Calculated properties

Crystal; Symmetry; System; Theory; a-axis lattice constant [Å]; Unit cell dimension c [Å]; ρ [g/cm^3]; Mean nearest-neighbour distance [Å]; Shortest Sr–neighbor distance in the first coordination shell [Å]; Maximum distance from Sr to its first-shell neighbors [Å]
Sr3Zn3BiAs2H3; R3; at 2.5 GPa; HSE06; 7.412; 14.46; 5.945; 2.114; 2.477; 2.538